First-principles data

h-boron nitride [P63/mmc], Si incorporated on the B sublattice (SiB), at the measured lattice, charge 0, spin 1/2, about C3v symmetry, nucleus: B with 3 N at 1.44 to 1.45 Å, 4.4 Å from the atom with the most spin, mean of 3 alike / DFT-HSE06 (remark: in a test radical the isotropic part was over 25% off the all-electron value) / principal ¹¹B hyperfine value (smallest in size) 0.08 MHz / principal ¹¹B hyperfine value (middle in size) -0.23 MHz / principal ¹¹B hyperfine value (largest in size) 0.59 MHz / core-polarization part of the isotropic ¹¹B hyperfine coupling -0.14 MHz